crystal  symmetry  case  functional  remark  result  measured
Pd₃Te₂Se₂  Cm  -  rVV10  -  volume 22.6 Å³ per atom  -
CaZrNi₂Sb₂  R3m  -  DFT-PBEsol  -  calculated smallest direct gap 0.831 eV  -
ZnTiF₆  Fm3̄m  Zn_Ti×, 32-atom host supercell  DFT (LDA)  doubtful: the moment doesn't fit the electron count, so bands are partly filled on this k-mesh  net spin moment of the cell 0.518 μB; largest spin moment on one atom 0.064 μB  -
Fe3Si  Fm-3m  Sn substituting for Si, 1 in 8  DFT-PBEsol  doubtful  net spin moment of the cell 39.45 μB  -
TaNbMoCr  F4̄3m  W_Mo, 1 in every 8 substituted  DFT-r2SCAN  -  density of states within about 0.4 eV of the Fermi level 0.932 states/eV per atom  -
Fe3CoPtNi3  Fmmm  -  DFT-PBEsol  -  density of states within about 0.4 eV of the Fermi level 0.930 states/eV per atom; spin polarisation near the Fermi level -36.19 %; largest spin moment on one atom 2.755 μB  -
Sc₄P₃Se  Pm3̄m  -  DFT-HSE06  -  density of states within about 0.4 eV of the Fermi level 0.177 states/eV per atom; shear modulus (Hill average) 72.16 GPa; Young's modulus (Hill average) 175.7 GPa; elastic constant C11 231.6 GPa; elastic constant C12 39.48 GPa; elastic constant C44 59.52 GPa  -
FeNi₂  P6̄2m  (101̄0) surface plane, 5.9 Å thick layer  DFT-PBEsol  -  work function 4.93 eV  -
BaYPt₂P₂  P3̄m1  (112̄0) surface plane, 4.1 Å thick layer  HSE12s  doubtful: it includes the strain energy of another functional's geometry  surface energy 1.10 J/m²  -
Mg2CdHgTe4  I-4  As substituting for Te, 1 in 16  DFT-r2SCAN  -  lattice constant a 6.489 Å; lattice constant c 12.96 Å; mean distance from the doped site to its 4 nearest neighbours 2.588 Å; change in volume per atom -1.377 %  -
Y₂CoAl  P4/mmm  (110) surface plane, 4.8 Å thick layer  DFT-PBEsol  -  net magnetic moment 0.10 μB per atom  -
ZrCl2I2  P2/c  neutral Cu interstitial, 30-atom cell  r²SCAN+D3(BJ)  -  largest shift of a host atom 0.369 Å  -
R-Nb2O5  C2/m  (010) surface, 5.7 Å film  r²SCAN+D3(BJ)  -  electron affinity 3.63 eV  Nb2O5 (phase not stated): electron affinity = 4.25 eV (from conduction band minimum versus vacuum)
Li2MnBr4  Cmmm  Zn substituting for Li, 1 in 8  MACE-MPA-0 (machine-learned potential)  -  substitution energy 2.60 eV  -
Mg2GeSi2O8  C2/m  neutral Mg vacancy, 26-atom cell, from the pure elements  DFT-PBEsol  -  formation energy 8.91 eV  -
FeNi₄Al  C2/m  -  DFT-PBEsol  without LO-TO splitting  highest zone-center phonon frequency 354 cm⁻¹  -
HfZrAg  P4/nmm  Zn substituting for Ag, 1 in 8  r²SCAN+SOC  doubtful: it includes the strain energy of another functional's geometry  substitution energy -0.17 eV  -
CoPd₅Cu₆Sn₄  Fmmm  -  DFT-HSE06  -  calculated band gap 0.00 eV  -
Hf₄RuRh₃  I4/mmm  (100) surface plane, 6.8 Å thick layer  DFT-PBEsol  -  density of states within about 0.2 eV of the Fermi level 0.741 states/eV per atom  -
Ti8C4N3O  R-3m  Cl substituting for C (site 1 of 2), 1 in 8  AM05  doubtful: it includes the strain energy of another functional's geometry  substitution energy 2.93 eV  -
MnCo4Ni8  C2/m  (100) surface, 3.9 Å film  DFT-PBEsol  -  density of states within about 0.2 eV of the Fermi level 1.613 states/eV per atom; spin polarisation near the Fermi level -65.98 %; largest spin moment on one atom 2.922 μB  -
Cs₂NaScH₆  Fm3̄m  (110) surface plane, 12.5 Å thick layer  N12-SX  -  calculated smallest direct gap 4.069 eV  -
Ti₂NiAu  P4mm  (110) surface plane, 4.5 Å thick layer  SevenNet-0 (machine-learned potential)  -  surface energy 1.23 J/m²  -
ordered Al₂Sn₀.₅Ge₀.₅Te  I4̄  -  BEEF-vdW  -  calculated band gap 0.91 eV  -